Computed values

When tetragonal In2CuSe4 (100) (space group I-4, tetragonal) is calculated with r²SCAN+rVV10, the surface energy is 0.46 J/m2.